First-principles data

Formula  Case  Functional  Remark  Result
gaseous HfF4(thf)  name: tetrafluoro(tetrahydrofuran)hafnium  ωB97M-V//ωB97X-D3(BJ)  not checked against measurements; the ion is at best metastable  vertical detachment energy of the anion 1.67 eV
gaseous 1,3-C4F6  name: hexafluoro-1,3-butadiene  PBE0-D3(BJ)//ωB97X-D3(BJ)  not checked against measurements  vertical detachment energy of the anion 1.95 eV
gaseous SeMeCl  name: chloro(methyl)selenium  B2GP-PLYP-D3(BJ)//ωB97X-D3(BJ)  not checked against measurements; spin-contaminated  vertical detachment energy of the anion 2.87 eV
gaseous Ir(C5Me5)(CO)2  name: dicarbonyl(pentamethylcyclopentadienyl)iridium  B2GP-PLYP-D3(BJ)//ωB97X-D3(BJ)  not checked against measurements; the ion is at best metastable  vertical detachment energy of the anion 1.00 eV
gaseous CF3COMe  name: 1,1,1-trifluoroacetone  CCSD(T)//ωB97X-D3(BJ)  not checked against measurements  vertical detachment energy of the anion 0.80 eV
gaseous Ti(OEt)  name: ethoxotitanium  CCSD(T)//ωB97X-D3(BJ)  not checked against measurements  vertical detachment energy of the anion 0.96 eV
gaseous C4H2  name: butadiyne  B2GP-PLYP-D3(BJ)//ωB97X-D3(BJ)  not checked against measurements; the ion is at best metastable  vertical detachment energy of the anion 0.61 eV
gaseous RuOF4  name: tetrafluorooxoruthenium  CCSD(T)//ωB97X-D3(BJ)  not checked against measurements; a large triples correction; a ground state's spin is unsure  vertical detachment energy of the anion 4.74 eV
gaseous GaH3(SMe2)  name: (dimethyl sulfide)trihydridogallium  CCSD(T)//ωB97X-D3(BJ)  not checked against measurements; the ion is at best metastable  VDE (anion optimizes to a loose complex of fragments) 1.14 eV
gaseous PdCp(OH)  name: (cyclopentadienyl)(hydroxo)palladium  PBE0-D3(BJ)//ωB97X-D3(BJ)  not checked against measurements  vertical detachment energy of the anion 2.23 eV
gaseous Sn(allyl)Cl3  name: (allyl)trichlorotin  B2GP-PLYP-D3(BJ)//ωB97X-D3(BJ)  not checked against measurements; not a one-electron transition, so may not be a spectrum's first strong band  VDE (anion optimizes to a loose complex of fragments) 4.60 eV
gaseous ZrCl(NH2)  name: amidochlorozirconium  r2SCAN-D4//ωB97X-D3(BJ)  not checked against measurements  vertical detachment energy of the anion 0.78 eV
gaseous HfCl(OMe)  name: chloro(methoxo)hafnium  r2SCAN-D4//ωB97X-D3(BJ)  not checked against measurements  vertical detachment energy of the anion 0.89 eV
gaseous HfF2(NMe2)2  name: bis(dimethylamido)difluorohafnium  B2GP-PLYP-D3(BJ)//ωB97X-D3(BJ)  not checked against measurements; the ion is at best metastable  vertical detachment energy of the anion 1.15 eV
gaseous C2H5Cl  name: chloroethane  B2GP-PLYP-D3(BJ)//ωB97X-D3(BJ)  not checked against measurements; not a one-electron transition, so may not be a spectrum's first strong band  VDE (anion optimizes to a loose complex of fragments) 3.61 eV
gaseous GaMe3(NH3)  name: amminetrimethylgallium  CCSD(T)//ωB97X-D3(BJ)  not checked against measurements; the ion is at best metastable  VDE (anion optimizes to a loose complex of fragments) 0.83 eV